Calculations on the gas-phase dissociative ionization e⁻ + Sn(iPr)(NMe2) → Sn(NMe2) + iPr⁺ + 2 e⁻ with CCSD(T)//ωB97X-D3(BJ) (remark: not checked against measurements) yield a thermodynamic energy threshold E_thr at 0 K of 9.56 eV.
With ωB97M-V//ωB97X-D3(BJ), we obtain for the gas-phase dissociative electron attachment e⁻ + YCp2(SH) → YCp2⁻ + SH (remark: not checked against measurements; spin-contaminated) a thermodynamic energy threshold E_thr at 0 K of 4.03 eV.
With PBE0-D3(BJ)//ωB97X-D3(BJ), we obtain for the Mg(NiPr₂)⁺ (rearranged) + Cl + 2e⁻ channel in the electron ionization of gas-phase MgCl(NiPr₂) (remark: not checked against measurements) a thermodynamic energy threshold E_thr at 0 K of 11.32 eV.
Calculations on the gas-phase ion-pair formation e⁻ + SiF3(hmds) → SiF3⁻ + hmds⁺ (rearranged) + e⁻ (hmds: bis(trimethylsilyl)amido) with r²SCAN-D4//ωB97X-D3(BJ) (remark: not checked against measurements) yield a thermodynamic energy threshold E_thr at 0 K of 8.65 eV.
Calculations on the gas-phase ion-pair formation e⁻ + RhCp(vtms)(CO) → RhCp(vtms)⁻ (rearranged) + CO⁺ + e⁻ (vtms: vinyltrimethylsilane) with B2GP-PLYP-D3(BJ)//ωB97X-D3(BJ) (remark: not checked against measurements) yield a thermodynamic energy threshold E_thr at 0 K of 15.06 eV.
Calculations on the gas-phase dissociative electron attachment e⁻ + Te(OiPr)2 → Te(OiPr) + OiPr⁻ with CCSD(T)//ωB97X-D3(BJ) (remark: not checked against measurements) yield a thermodynamic energy threshold E_thr at 0 K of 0.76 eV.
With r²SCAN-D4//ωB97X-D3(BJ), we obtain for the gas-phase dissociative electron attachment e⁻ + Cu(MeCp)2 → Cu(MeCp)⁻ + MeCp (remark: not checked against measurements) a thermodynamic energy threshold E_thr at 0 K of 1.51 eV.
Calculations on the gas-phase ion-pair formation e⁻ + Si(OMe)3(Me-amd) → Si(OMe)3⁺ + Me-amd⁻ + e⁻ (Me-amd: N,N'-dimethylacetamidinato) with ωB97M-V//ωB97X-D3(BJ) (remark: not checked against measurements) yield a thermodynamic energy threshold E_thr at 0 K of 8.78 eV.